First-principles data

harmonic transition-state theory on r²SCAN+rVV10//rev-vdW-DF2 run on dissociation of adsorbed SiCl4 into SiCl3* and Cl* on Ni-terminated δ-Ni2Si(100) (lattice parameters b < a < c) bearing 7.6 O atoms per nm², periodic surface cell of 1.05 square nanometres (remark: the same calculation in rev-vdW-DF2 missed its lab check on clean surfaces' barriers; the layer has a lower arrangement that the search missed; the surface itself rearranges; counts from the reactant's rearranged layer; may include a further rebuilding of the surface; any barrier to entering the layer is left out) finished: log10 of the reactive sticking coefficient at 300 °C, neglecting site blocking by the layer = -2.7
harmonic transition-state theory on rev-vdW-DF2 run on the reaction Rh(acac)(cod)* → Rh(acac)* + cod* on Rh(111) precovered with 5.1 H per nm², 1.57 nm² cell, acac: acetylacetonate, cod: 1,5-cyclooctadiene (remark: this method missed its lab check on clean surfaces' barriers; any barrier to entering the layer is left out; only an estimate, as no saddle converged; may be too fast, as any rise to the separated fragments isn't counted) finished: log10 of the reactive sticking coefficient at 300 °C, neglecting site blocking by the layer = 0.0
harmonic transition-state theory on r²SCAN+rVV10//rev-vdW-DF2 run on the reaction Mo(C6H6)2* → Mo(C6H6)* + C6H6* on Mo(110) precovered with 9.1 CO per nm², 1.75 nm² cell (remark: the same calculation in rev-vdW-DF2 missed its lab check on clean surfaces' barriers; the barrier may be too high, as the path starts above the reactants' lowest state; the path may rise further; any barrier to entering the layer is left out; only an estimate, as no saddle converged; may be too fast, as any rise to the separated fragments isn't counted) finished: log10 of the reactive sticking coefficient at 300 °C, neglecting site blocking by the layer = 0.0
harmonic transition-state theory on RPBE//rev-vdW-DF2 run on reaction Ir(cod)(Cp)* → Ir(Cp)* + cod* on Ir(111) precovered with 5.6 CO per nm², 1.61 nm² cell, cod: 1,5-cyclooctadiene (remark: the barrier may be too high, as the path starts above the reactants' lowest state; DFT didn't follow the whole path; may be too fast, as any rise to the separated fragments isn't counted) finished: log10 of the reactive sticking coefficient at 300 °C, neglecting site blocking by the layer = -39.3
harmonic transition-state theory on RPBE//rev-vdW-DF2 run on formation of RuCl2(CO)2* and CO* from RuCl2(CO)3* on the (0001) facet of Ru already carrying 7.9 CO* per nm², periodic surface cell of 1.02 square nanometres (remark: may be too fast, as any rise to the separated fragments isn't counted) finished: log10 of the reactive sticking coefficient at 300 °C, neglecting site blocking by the layer = -25.8
harmonic transition-state theory on r²SCAN+rVV10//rev-vdW-DF2 run on H loss from adsorbed AlH(CH3)2 to give Al(CH3)2* and H* on the Al/Sc termination of Al3Sc(111) in the presence of preadsorbed Sc (10.3 atoms nm⁻²), periodic surface cell of 1.16 square nanometres (remark: the same calculation in rev-vdW-DF2 missed its lab check on clean surfaces' barriers; may include the slab's own magnetism) finished: log10 of the fraction of gas-phase collisions with the surface that lead to reaction at 300 °C = 0.0
harmonic transition-state theory on RPBE//rev-vdW-DF2 run on reaction Si2H6* → 2 SiH3* on Ni/Si-terminated NiSi(111) precovered with 1.9 (EtCp) per nm², periodic surface cell of 1.54 square nanometres (remark: the barrier may be far too high, as the top wasn't joined to the reactant; any barrier to entering the layer is left out; no saddle, as the path falls straight to the products) finished: log10 of the reactive sticking coefficient at 300 °C, neglecting site blocking by the layer = -15.3
harmonic transition-state theory on RPBE//rev-vdW-DF2 run on the reaction SiHCl3* → SiCl3* + H* on Si-terminated CoSi2(111) precovered with 16.1 Si per nm², 1.12 nm² cell (remark: may be too fast, as any rise to the separated fragments isn't counted) finished: log10 of the fraction of gas-phase collisions with the surface that lead to reaction at 300 °C = -12.5
harmonic transition-state theory on RPBE//rev-vdW-DF2 run on elementary step SiH3CH3* → SiH2CH3* + H* on the Si termination of Mo3Si(110) at 17.0 nm⁻² O precoverage, periodic surface cell of 1.35 square nanometres (remark: the layer has a lower arrangement that the search missed; the surface itself rearranges; counts from the reactant's rearranged layer; the top may be too high, as its layer is in a higher form than the reactant's; the search may have missed a lower arrangement of the layer; may include a further rebuilding of the surface) finished: log10 of the reactive sticking coefficient at 300 °C, neglecting site blocking by the layer = -17.6
harmonic transition-state theory on rev-vdW-DF2 run on cleavage of Al(CH3)2Cl* into Al(CH3)2* and Cl* on RhAl(110) with Al/Rh termination and 5.9 preadsorbed Cl per nm², periodic surface cell of 1.01 square nanometres (remark: this method missed its lab check on clean surfaces' barriers; only an estimate, as no saddle converged; may be too fast, as any rise to the separated fragments isn't counted) finished: log10 of the reactive sticking coefficient at 300 °C, neglecting site blocking by the layer = -4.1
harmonic transition-state theory on r²SCAN+rVV10//rev-vdW-DF2 run on reaction Ru(acac)2(CO)2* → Ru(acac)(CO)2* + acac* on Al-terminated RuAl(100) precovered with 2.5 CH3 per nm², 1.61 nm² cell, acac: acetylacetonate (remark: the same calculation in rev-vdW-DF2 missed its lab check on clean surfaces' barriers; any barrier to entering the layer is left out; may be too fast, as any rise to the separated fragments isn't counted) finished: log10 of the reactive sticking coefficient at 300 °C, neglecting site blocking by the layer = 0.0
harmonic transition-state theory on optB88-vdW//rev-vdW-DF2 run on reaction Ti(N(CH3)2)2Cl2* → Ti(CH3NCH2)(N(CH3)2)Cl2* + H* on Al-terminated γ-TiAl(110) precovered with 7.3 Cl per nm², periodic surface cell of 1.37 square nanometres (remark: the same calculation in rev-vdW-DF2 missed its lab check on clean surfaces' barriers; the layer has a lower arrangement that the search missed; the barrier may be too high, as the path starts above the reactants' lowest state; the surface itself rearranges; counts from the reactant's rearranged layer; the top may be too high, as its layer is in a higher form than the reactant's; the search may have missed a lower arrangement of the layer; may include a further rebuilding of the surface; the layer is metastable; the barrier may be too low, as DFT didn't follow the whole path; any barrier to entering the layer is left out; may be too fast, as any rise to the separated fragments isn't counted) finished: log10 of the reactive sticking coefficient at 300 °C, neglecting site blocking by the layer = -7.9